First-principles data

With HSE06+D3, we obtain for monoclinic C6H2Cl2O4 (P21/c) (+2% biaxial strain in the (001) plane) a calculated smallest direct gap of 2.094 eV, an energy relative to the unstrained cell of 0.397 meV/atom and a mean in-plane stress, positive in tension of 0.383 GPa.